Formula & Space group & Theory & Unscreened free-electron (Drude) plasma energy [eV] & Smallest eigenvalue of the unscreened plasma frequency tensor [eV] & Energy of the lowest-lying plasmon [eV] & Fraction of incident sunlight absorbed by an opaque specimen [%] & Daylight transmittance of a 10 nm film [%] & Spectral width of the hyperbolic regime [eV] \\
\hline
MgCoRu$_2$C & P4/mmm & r2SCAN meta-GGA & 3.28 & 2.63 & 16.25 & 43 & 22 & 0.00 \\